Calculated properties

Mg2Tl (P-62m), (10-10) surface, 14.1 Å film / CHGNet 0.3.0 (machine-learned potential) / surface energy per unit area: 0.25 J m-2
L12-ordered AgCu$_3$ / r²SCAN / near-Fermi-level density of states (DOS, window half-width ≈ 0.4 eV): 0.295 states/eV per atom